| Formula | Symmetry | System | Theory | Remark | Result |
|---|---|---|---|---|---|
| gas-phase ligand exchange NiCp(NO) + AlH3 → NiH(NO) + AlH2Cp | - | - | transition-state theory with Eckart tunneling on PW6B95-D3(BJ)//ωB97X-D3(BJ) | not checked against measurements; in ωB97M-V at 300 °C it's limited by the products' separation, so only an upper bound; spin-contaminated; overstated, as the saddle lies below the reactants | base-10 logarithm of the limiting high-pressure rate constant k∞ in cm³ molecule⁻¹ s⁻¹ at 100 °C -23.6; base-10 logarithm of the limiting high-pressure rate constant k∞ in cm³ molecule⁻¹ s⁻¹ at 200 °C -20.0; base-10 logarithm of the limiting high-pressure rate constant k∞ in cm³ molecule⁻¹ s⁻¹ at 300 °C -17.6; base-10 logarithm of the limiting high-pressure rate constant k∞ in cm³ molecule⁻¹ s⁻¹ at 400 °C -15.9 |
| fluorinated monoclinic ZrO2(-111), with 18.0 F per nm² | - | band of the antisymmetric Zr-F stretch of F bonded to three Zr (mixed with the Zr-F stretch of F bonded to two Zr; one mode per cell), 1.3 nm² cell | DFT-PBEsol | such values missed their lab check in r2SCAN+rVV10 | harmonic frequency 502 cm⁻¹ |
| bare diamond(100), with symmetric dimers (2×1) | - | surface C atom (bonded to 3 C, and to O of the adsorbate; 0.1 Å above the adsorbate-free surface's top heavy atom) beside reacted acetylacetone (enol) (split into C5H7O2 (on C) and H (on C)), coverage 0.99 per nm² | HSE06 ΔSCF on r²SCAN+rVV10 geometries | other products may be lower | C 1s BE (vs. E_vac of the adsorbate-free surface, one-point calibration to experiment) 291.92 eV; C 1s chemical shift referenced to the substrate's own C 1s line 0.92 eV |
| the reaction MoHCp(CO)3* + O* → MoH(CO)3* + cyclo[CH(O)CHCHCHCH]* on Mo(110) precovered with 11.4 O per nm² | - | 1.75 nm² cell | optB88-vdW//rev-vdW-DF2 | the same calculation in rev-vdW-DF2 missed its lab check on clean surfaces' barriers; a bond is so stretched that an adsorbate may be little more than its pieces; it may split as it lands; the layer rearranges into a lower form than its reference; the layer has a lower arrangement that the search missed; the barrier may be far too high, as the path may not begin at the reactant's lowest pose; only an estimate, as no saddle converged | Ea relative to separately adsorbed reactants 3.41 eV |
| hydroxylated m-HfO2(-111) surface (OH coverage: 2.3 nm⁻² terminal, 2.3 nm⁻² bridging) | - | band of the Hf-N stretch of NH bonded to C and Hf (mixed with the skeletal bend at CH bonded to two C; bend of NH bonded to C and Hf; the higher in wavenumber of 2 such; one mode per cell) at the reacting site after the step OH* + aniline → NHPh* + H2O, 1.3 nm² surface cell | r²SCAN+rVV10 | the product may have lower forms | average bond length for the stretching mode 2.137 angstrom; axial component of the bond's Cartesian interatomic force constant 9.2 eV/Å²; weight of the assigned motion in the band 26 % |
| In-Ga-Zn oxide (amorphous, 2:3:1 metal atomic ratio) | - | Zn atom (bonded to 3 O; to 4 O without the defect; 3.59 Å from the defect) at interstitial H (charge -1; as a hydroxyl; nearest metals Ga at 2.3 Å, In at 2.7 Å, In at 2.8 Å, In at 3.1 Å and Ga at 3.2 Å) | HSE06 on r²SCAN geometries | such values missed their lab check; a learned potential made the glass; it may ionize in a larger cell; metals trap two of the electrons, and in HSE06 such forms are almost never as stable as charge +1 | nuclear quadrupole coupling constant C_Q of ⁶⁷Zn 52.4 MHz |
| wurtzite GaN | P63mc | fluorine–tin complex (F_i–Sn_Ga), charge +1, spin 1/2, about C1 symmetry, nucleus: Sn with 4 N at 2.05 to 2.07 Å and 1 F at 2.23 Å, part of the defect, 4.08 Å from the atom with the most spin | DD-PBE0 on HSE06 geometries | - | net spin within the atom's Voronoi cell 0.000 electrons |
| In-Ga-Zn oxide (amorphous, 3:1:1 metal atomic ratio) | - | O atom (neighbours Zn at 1.98 Å (which has 5 O), Zn at 2.08 Å (6 O), In at 2.14 Å (5 O), In at 2.18 Å (5 O)), quenched sample no. 8, free of defects, convolved with a 1 eV broadening function, energies calibrated on the observed peak of ZnO | r²SCAN with half a core hole | not checked against measurements; a learned potential made the glass | cross section at the 1st of 4 maxima in the O K-edge NEXAFS spectrum 0.81 Mb; absolute height of the 2nd of 4 peaks in the oxygen K-edge absorption spectrum 0.98 Mb; O K-edge XAS peak height (absolute cross section, 3rd of 4 peaks) 0.69 Mb; σ_peak (O K-edge, peak 4 of 4) 0.41 Mb |
| monoclinic Ga2O3 | - | sodium substitutional on gallium (Na_Ga), Ga sublattice position coordinated by 6 O atoms, mean separation 2.00 Å, total spin magnetization 2 μB (charge state +2), 1 μB (charge state +1) | DD-r²SCAN | such values missed their lab check | vertical emission energy for radiative capture of an electron by the defect in charge state +2 2.91 eV; vertical photoionization energy for electron emission from charge state +1 5.42 eV |
| 2H-AlN | - | hydrogen–hafnium complex (H_i–Hf_Al), charge +1, spin 1/2, about Cs symmetry, nucleus: H with 2 Al at 2.00 to 2.01 Å, 4 N at 2.04 to 2.29 Å and 1 Hf at 2.08 Å, part of the defect and with the most spin | r²SCAN on HSE06 geometries | this charge is never the stable one | isotropic component of the ¹H hyperfine tensor 1028 MHz; axial component b of the ¹H hyperfine tensor (with A∥ = a + 2b) 3.91 MHz; net spin within the atom's Voronoi cell 0.482 electrons |
| atomic N adsorbed on Ru(0001) precovered with 1.3 dmpd per nm² | - | 1.59 nm² cell, dmpd: 2,4-dimethylpentadienyl | rev-vdW-DF2 | this method missed its lab check on clean surfaces | formation energy with NH3(g) and H2(g) as reference states -0.40 eV |
| adlayer of CH on the Al termination of NiAl(100) | - | supercell area of 1.0 nm² | rev-vdW-DF2 | not checked against measurements; lies above a mixture of thinner and denser layers in rev-vdW-DF2 | mean formation energy per adsorbate at 6.0 per nm², against CH4(g) and H2(g) 1.11 eV |
| zinc-blende GaAs | F-43m | sodium substitutional on gallium (Na_Ga), charge -1, spin 1/2, about C3v symmetry, nucleus: As with 3 Ga at 2.44 Å and 1 Na at 2.68 Å, with the most spin | r²SCAN on HSE06 geometries | the isotropic part lacks core polarization; in a test radical the isotropic part was over 25% off the all-electron value | A_iso(⁷⁵As) 91.0 MHz; ⁷⁵As anisotropic HFCC (A∥ − A_iso)/2 175 MHz |
| bare Ge(100), with buckled dimers (p(2×2)) | - | reaction MgCp2 → Mg(C5H5)* + C5H5* (dissociative adsorption), 1.28 nm² cell | transition-state theory on r²SCAN+rVV10 | this method missed its lab check on barriers | log10 k (s⁻¹) for barrier crossing starting from an intermediate, 100 °C 5.2; log10 k (s⁻¹) for barrier crossing starting from an intermediate, 200 °C 6.9; log10 k (s⁻¹) for barrier crossing starting from an intermediate, 300 °C 8.0; log10 k (s⁻¹) for barrier crossing starting from an intermediate, 400 °C 8.8 |
| model 2 of an amorphous SiO2 film on amorphous InGaZnO4 | - | Zn atom (bonded to 3 O at 1.93 to 2.09 Å and 1 N at 1.95 Å; bonded to the added N; 1.4 Å into the amorphous InGaZnO4 from the interface) at an O vacancy with added N (charge -1; 2.2 Å into the amorphous InGaZnO4 from the interface) in a stack | HSE06 ΔSCF | atoms' shifts narrowly missed their lab check; one small model of the interface; includes a wider rearrangement of the stack | Zn 2p XPS peak shift toward higher binding energy from the average position inside the amorphous InGaZnO4 before the defect is introduced -0.20 eV |
| intermediate of the gas-phase reaction CoCp2 + Si(OCH3)(OSiH3)3 → Co(CH3O)Cp + Si(OSiH3)3(cyclo[CHCHCHCHCH]) | - | doublet, with both the old and the new bonds; second reactant: a molecular model of a methoxy group; surface modeled: silica | PBE0-D3(BJ)//ωB97X-D3(BJ) | not checked against measurements | ΔH_298 with respect to the isolated reactants 122.0 kJ/mol |
| step from cyclo[CCH2CH2CHCHCH2CHCH]* and O* (initial state) to cyclo[CCH2CH2CHCCH2CHCH]* and OH* (final state) on the Rh(100) facet | - | - | harmonic transition-state theory on optB88-vdW//rev-vdW-DF2 | the same calculation in rev-vdW-DF2 missed its lab check on barriers | log10(kf/s⁻¹) at 200 °C, per site at unit coverages 0.9; log10(kf/s⁻¹) at 300 °C, per site at unit coverages 3.0; log10(kf/s⁻¹) at 400 °C, per site at unit coverages 4.5; base-10 logarithm of the per-site reverse rate constant in s⁻¹ at 300 °C and unit coverages 1.0 |
| Mo3Al | Pm-3n | free-standing 0.97 nm diameter [100] nanowire, 24 atoms per repeat, as Al6Mo18 | DFT-r2SCAN | magnetic here, unlike the bulk, perhaps spuriously; functionals differ widely on its moments | maximum atomic magnetic moment 0.63 μB; minimum local magnetic moment (negative if antiparallel to the largest) -0.12 μB; net total of the atom-resolved magnetic moments (24-atom cell) 2.30 μB |
| β-Si3N4(0001) with 6.0 NH2 and 6.0 NH per nm² | - | reaction N-SiCl3* + NH2 → N-SiCl2(NH2)* + Cl (ligand's substitution by a radical; following N-H* + SiCl4 → N-SiCl3* + HCl; the grafted Si is bonded to one NH of the surface), 1.50 nm² cell | HSE06-D3(BJ)//r²SCAN+rVV10 with a CCSD(T) cluster correction | not checked against measurements; its electronic state is in doubt | activation energy relative to the initial point of the path 0.42 eV; transition-state energy relative to the separated reactants 0.13 eV |
| bulk CoO | Fm-3m | etch reaction CoO(s) + 2 Hacnac(g) → Co(acnac)2(g) + H2O(g) (acnac = 4-iminopent-2-en-2-olate) | rev-vdW-DF2//r²SCAN+rVV10 | only r2SCAN+rVV10 has a lab check's verdict; another spin state is close in energy | overall reaction energy, normalized per atom removed -0.70 eV |
| bilayer of H-WSTe (S-W-Te from the bottom) sliding from AbA BaB to AbA CbC stacking | - | stacking written from the bottom layer up, anion sites capitalized | HSE06-D3(BJ) on r²SCAN+rVV10 geometries | not checked against measurements | change in the potential step ΔV = V(vacuum above) − V(vacuum below) -50.4 mV; switchable vertical polarization in 2D (half the absolute difference in areal dipole density between the two states) 0.223 pC/m |
| structurally distorted (100)-oriented cubic TaN with a bare surface | - | W atom (bonded to 6 C) of intact adsorbed W(CO)6, surface coverage 0.65 nm⁻² | RPBE ΔSCF on r²SCAN+rVV10 geometries | its lab check passed, but had no case like this; the thin slab distorts; the surface is metastable, as it has a lower form; a lower magnetic state wasn't used; the slab is probably too thin, so it may be 0.4 eV off; its calibration, in a metal, may not carry over; less sure for a transition metal in a compound | binding energy of the W 4f7/2 photoemission line (zero at the Fermi level, calibrated using one measured line) 31.48 eV |
| rutile GeO2 | - | gallium substitutional on germanium (Ga_Ge), charge state 0, total spin 1/2, point group approx. Cs | PBEsol on HSE06 geometries | - | spin population summed over all Ga atoms 0.00 electrons; spin population summed over all Ge atoms -0.03 electrons; spin population summed over all O atoms 1.04 electrons |
| gaseous GaEt3 | - | name: triethylgallium (TEGa) | binary-encounter-Bethe (BEB) theory on G0W0 levels//ωB97X-D3(BJ) | not checked against measurements | energy of the electron-impact ionisation cross-section maximum 72 eV |